Simulation summary

Formula, Symmetry, Theory, ρ_calc [g/cm3], Energy relative to the most stable decomposition products [meV per atom], Cohesive energy of the solid [eV/atom], N(E_F) [per eV per atom]
C6 Hf4 Ta5, Cm, r2SCAN meta-GGA, 13.86, 13, 8.26, 0.16
Sc2 Sn1 Te1, R-3m, r²SCAN+rVV10, 5.48, 41, 4.63, 0.19